DFT results

Al substituting for Sc at the Al₃Sc(111)/N-terminated TiN(111) coincidence interface, one antisite atom per 0.87 nm², matched at 1:4 surface cells, rotated by 0°, TiN strained by -3.4% and -3.4% | r2SCAN meta-GGA (remark: not checked against measurements; an idealized interface, with no sites tried inside the TiN; may not be fully relaxed; the conductor would break within itself first) | ΔE_seg^s, bulk Al₃Sc substitutional site → Al₃Sc fracture surface, antisite atom (negative if segregation is favored): -0.88 eV